Simulation summary

MnAl2 (Immm); DFT-r2SCAN; gain of a spin spiral over the lowest collinear order: 13.7 meV per magnetic atom; twist of the spin spiral: 323 ° per nm; period of the spin spiral: 11 Å; angle from collinear of the spiral's nearest spins that turn: 90 °
RuAg₂CO₂F₆ (P1̄); r2SCANh (remark: the magnetic order is undecided); largest atomic moment: 1.20 μB; magnetisation: 0.00 T; lead of parallel spins over the best other order: 0.0 meV per magnetic atom
NiCoAs (Cmcm); DFT-r2SCAN; largest atomic moment: 1.52 μB; magnetisation: 0.00 T; size of the spin polarisation at Fermi level: 0.00 %; lead of parallel spins over the best other order: -30.5 meV per magnetic atom
Ti₅Si₂C₃ MAX phase(011̄2); DFT-r2SCAN; surface energy: 2.01 J/m²
V₆ScO₈ (I4̄2m); DFT-r2SCAN; volume: 10.2 Å³ per atom
Zn₃Sb₂P₄ (P2₁/c), nonmagnetic calculation; r2SCAN+rVV10; density: 4.54 g/cm³; cohesive energy: 2.95 eV/atom
NiCuKF₆(311) (F4̄3m); r2SCAN+U (remark: may be polar); surface energy: 0.79 J/m²
WRhYO₆ (P2₁/c); r2SCAN+rVV10; calculated least direct gap: 1.35 eV
MnAuF3 (Pmma); r2SCAN+U; volume: 16.4 Å³ per atom
Cr₆C (P4/mmm); DFT-r2SCAN; calculated band gap: 0.00 eV
InLuF₆ (Fm3̄m); DFT-HSE06; calculated band gap: 7.95 eV
MoCu₂O₃ (Cm); DFT-r2SCAN; formation energy: -1.15 eV per atom
Al₃CuLa (I4mm); DFT-r2SCAN; volume: 19.6 Å³ per atom
BiNi₂Mn (P3̄m1); r2SCAN+rVV10; formation energy: -0.14 eV per atom
Ru₃VGe₂(112̄0) (P3̄m1); DFT-r2SCAN; surface energy: 1.56 J/m²
CrGa₂O₅ (Pnnm); r2SCAN+U; largest atomic moment: 1.54 μB; magnetisation: 0.00 T; lead of parallel spins over the best other order: -2 meV per magnetic atom